tetragonal TaIr3Al2 [#123] / HISS / DOS within ~0.4 eV of EF 0.251 states/eV per atom
cubic Ta3Sn [#223], substitutional Co on the Sn site, 25% Co-doped / HSE / DOS within ~0.4 eV of EF 0.910 states/eV per atom
rhombohedral La6RuPt2Pd [#146], neutral H interstitial, cell size N_atoms = 30 / r2SCAN+SOC / DOS within ~0.4 eV of EF 0.769 states/eV per atom
Mg3Rh3Bi [R-3m] / OFR2 / DOS within ~0.4 eV of EF 0.433 states/eV per atom
CaMg3Al8 [P3m1] / r2SCAN+SOC / DOS within ~0.4 eV of EF 0.409 states/eV per atom
V2WSi6 [C222] / r²SCAN / DOS within ~0.4 eV of EF 0.389 states/eV per atom
Ti3NbMn4 [Pmmm] / WC (remark: doubtful: the average over energy may be far from the value at the Fermi level itself, and can even change the other way) / DOS within ~0.4 eV of EF 1.024 states/eV per atom
BaAuAl6 [P4/mmm], Sn substituting for Al (5-fold site), 1 in 24 / LDA / DOS within ~0.4 eV of EF 0.274 states/eV per atom
hexagonal Ti6CuSe2 [#189] / HSE / DOS within ~0.4 eV of EF 0.408 states/eV per atom
NiBi2 [Pa-3], Pb substituting for Bi, 1 in 16 / r²SCAN / DOS within ~0.4 eV of EF 0.515 states/eV per atom
hexagonal YPtAs [#194], neutral antisite As on the Pt sublattice, cell size N_atoms = 36 / r²SCAN / DOS within ~0.4 eV of EF 0.293 states/eV per atom
CoNiCu3Al5 [P4mm], Ga substituting for Al (site 5 of 5), 1 in 20 / r²SCAN / DOS within ~0.4 eV of EF 0.201 states/eV per atom / near-EF spin polarization 8.57 % / net magnetic moment of the simulation cell (spin only) 2.849 μ_B / highest spin magnetic moment among all atomic sites 0.864 μ_B